{"formula": "In7P4As2Sb", "sg": "Imm2", "case": "Sn substituting for In (site 6 of 7), 1 in 14", "xc": "PET-OMat-S (machine-learned potential)", "substitution energy [eV]": 0.6}
{"formula": "B2 PdAl", "sg": "Pm-3m", "case": "Zr substituting for Pd, 1 in 16", "xc": "SevenNet-0 (machine-learned potential)", "substitution energy [eV]": 1.1}
{"formula": "Cs3TeO3F3", "sg": "R3", "case": "chlorine atom occupying an oxygen lattice site, 1 in 9", "xc": "SevenNet-l3i5 (machine-learned potential)", "substitution energy [eV]": 0.4}
{"formula": "Ru2YLaSi2", "sg": "P4mm", "case": "gadolinium atom occupying an yttrium lattice site, 1 in 4", "xc": "HSE06", "remark": "doubtful: it includes the strain energy of another functional's geometry", "substitution energy [eV]": 0.2}
{"formula": "Zn7S4Se3", "sg": "Cm", "case": "aluminum atom occupying a zinc lattice site (site 4 of 7), 1 in 14", "xc": "LDA", "remark": "doubtful: it includes the strain energy of another functional's geometry", "substitution energy [eV]": 1.1}
{"formula": "SnGe11", "sg": "R3", "case": "Si substituting for Sn, 1 in 4", "xc": "PBEsol", "substitution energy [eV]": -0.1}
{"formula": "Pd5VAs", "sg": "P4/mmm", "case": "zinc atom occupying a palladium lattice site (11-fold site), 1 in 20", "xc": "r2SCAN", "substitution energy [eV]": 0.6}
{"formula": "CoWGe", "sg": "P31m", "case": "tin atom occupying a germanium lattice site (9-fold site), 1 in 9", "xc": "MACE-MPA-0 (machine-learned potential)", "substitution energy [eV]": 1.1}
{"formula": "high-pressure clinoenstatite (magnesium metasilicate)", "sg": "C2/c", "case": "indium atom occupying a magnesium lattice site (site 1 of 2), 1 in 12", "xc": "r²SCAN-L", "remark": "doubtful: it includes the strain energy of another functional's geometry", "substitution energy [eV]": 5.8}
{"formula": "Hf3Sn2S3Se7", "sg": "P3m1", "case": "As substituting for S (site 2 of 3), 1 in 9", "xc": "PBEsol", "remark": "doubtful: it includes the strain energy of another functional's geometry", "substitution energy [eV]": 2.5}
{"formula": "SrZnC2N4", "sg": "P21/m", "case": "Se substituting for N (site 2 of 3), 1 in 16", "xc": "PBEsol", "substitution energy [eV]": 2.7}
{"formula": "AlGa5Sb6", "sg": "Pmm2", "case": "lead atom occupying an aluminum lattice site, 1 in 4", "xc": "r²SCAN+SOC", "remark": "doubtful: it includes the strain energy of another functional's geometry", "substitution energy [eV]": 1.3}